Calculated properties

Formula, Space group, Theory, Remark, Result
Pd2AuAg2In2, C2/m, MACE-MPA-0 (machine-learned potential), -, shear modulus (Hill average) 21.04 GPa; Young's modulus (Hill average) 58.30 GPa; Poisson's ratio (Hill average) 0.385; longitudinal speed of sound in a polycrystal 3.195 km/s; transverse speed of sound in a polycrystal 1.380 km/s; elastic Debye temperature 176.0 K
chalcopyrite silver aluminum sulfide, -, HSE06, -, shear modulus (Hill average) 22.64 GPa; Young's modulus (Hill average) 61.07 GPa; elastic constant C11 89.65 GPa; elastic constant C12 56.48 GPa; elastic constant C13 57.76 GPa; elastic constant C33 81.33 GPa
triclinic BaAsP2, P-1, PET-OMat-S (machine-learned potential), -, shear modulus (Hill average) 20.96 GPa; Young's modulus (Hill average) 53.33 GPa; highest zone-centre vibration of the computed cell 411.4 cm⁻¹; energy of mixing from BaP3 and BaAs3 in the C2/m structure 12.10 meV/atom; Poisson's ratio (Hill average) 0.272; longitudinal speed of sound in a polycrystal 3.952 km/s
orthorhombic WTaZr2Si2, Pmn21, MACE-MPA-0 (machine-learned potential), -, shear modulus (Hill average) 107.3 GPa; Young's modulus (Hill average) 270.9 GPa; highest zone-centre vibration of the computed cell 371.6 cm⁻¹; Poisson's ratio (Hill average) 0.262; longitudinal speed of sound in a polycrystal 5.880 km/s; transverse speed of sound in a polycrystal 3.340 km/s
monoclinic TaAg2CuSSe3, Cm, PET-OMat-S+D3(BJ) (machine-learned potential), -, shear modulus (Hill average) 15.49 GPa; Young's modulus (Hill average) 39.83 GPa; highest zone-centre vibration of the computed cell 374.9 cm⁻¹; energy of mixing from Ag3TaSSe3 and Cu3TaSSe3 in the R3m structure -7.798 meV/atom; Poisson's ratio (Hill average) 0.285; longitudinal speed of sound in a polycrystal 2.940 km/s
tetragonal PdRh4Mg5, P4/mmm, PET-OMAD-S (machine-learned potential), -, shear modulus (Hill average) 58.74 GPa; Young's modulus (Hill average) 150.8 GPa; elastic constant C11 169.2 GPa; elastic constant C12 90.54 GPa; elastic constant C13 88.89 GPa; elastic constant C33 170.5 GPa
tetragonal FeTlRb2O4, I-4, MACE-MPA-0+D3(BJ) (machine-learned potential), not the ground state, shear modulus (Hill average) 12.30 GPa; Young's modulus (Hill average) 33.63 GPa; elastic constant C11 91.60 GPa; elastic constant C12 33.14 GPa; elastic constant C13 35.61 GPa; elastic constant C33 36.51 GPa
monoclinic RuTi3Zr2N6, C2/m, PET-OMat-S (machine-learned potential), -, shear modulus (Hill average) 117.5 GPa; Young's modulus (Hill average) 304.2 GPa; Poisson's ratio (Hill average) 0.294